## LuGaTeO6 (P312)
DFT (r2SCAN) results
Bader partial charge averaged over Lu sites: 2.33 e
Bader partial charge averaged over Ga sites: 2.02 e
Bader partial charge averaged over Te sites: 3.46 e
Bader partial charge averaged over O sites: -1.30 e

## NiSbO2 (R-3m)
r²SCAN+U results
Bader partial charge averaged over Ni sites: 1.35 e
Bader partial charge averaged over Sb sites: 1.07 e
Bader partial charge averaged over O sites: -1.21 e

## LaAuGe3 (I4mm)
DFT (r2SCAN) results
Bader partial charge averaged over La sites: 1.61 e
Bader partial charge averaged over Au sites: -0.93 e
Bader partial charge averaged over Ge sites: -0.23 e

## Cu4Au3Ge (P4/mmm)
DFT (r2SCAN) results
Bader partial charge averaged over Cu sites: 0.29 e
Bader partial charge averaged over Au sites: -0.42 e
Bader partial charge averaged over Ge sites: 0.11 e

## ScMn6Sn2Ge4 (P6/mmm)
DFT (r2SCAN) results
Bader partial charge averaged over Sc sites: 1.56 e
Bader partial charge averaged over Mn sites: 0.22 e
Bader partial charge averaged over Sn sites: -0.01 e
Bader partial charge averaged over Ge sites: -0.71 e

## ScAg7 (Fm-3m)
DFT (r2SCAN) results
Bader partial charge averaged over Sc sites: 1.57 e
Bader partial charge averaged over Ag sites: -0.22 e

## CsGdHgTe3 (Cmcm)
r²SCAN+rVV10 results
Bader partial charge averaged over Cs sites: 0.78 e
Bader partial charge averaged over Gd sites: 1.77 e
Bader partial charge averaged over Hg sites: 0.02 e
Bader partial charge averaged over Te sites: -0.86 e

## Y2ScRu (Pnma)
DFT (r2SCAN) results
Bader partial charge averaged over Y sites: 1.16 e
Bader partial charge averaged over Sc sites: 0.87 e
Bader partial charge averaged over Ru sites: -3.20 e

## Sc4HfRu5 (P4/mmm)
DFT (r2SCAN) results
Bader partial charge averaged over Sc sites: 1.49 e
Bader partial charge averaged over Hf sites: 1.53 e
Bader partial charge averaged over Ru sites: -1.50 e

## HfZrNi2Cu2Al2 (P-4m2)
DFT (r2SCAN) results
Bader partial charge averaged over Hf sites: 1.51 e
Bader partial charge averaged over Zr sites: 1.48 e
Bader partial charge averaged over Ni sites: -1.48 e
Bader partial charge averaged over Cu sites: -1.07 e
Bader partial charge averaged over Al sites: 1.05 e

## Au2Al2Sn (I4/mmm)
DFT (r2SCAN) results
Bader partial charge averaged over Au sites: -2.12 e
Bader partial charge averaged over Al sites: 1.87 e
Bader partial charge averaged over Sn sites: 0.51 e

## MgPd8Pt2 (C2/m)
DFT (r2SCAN) results
Bader partial charge averaged over Mg sites: 1.62 e
Bader partial charge averaged over Pd sites: -0.16 e
Bader partial charge averaged over Pt sites: -0.18 e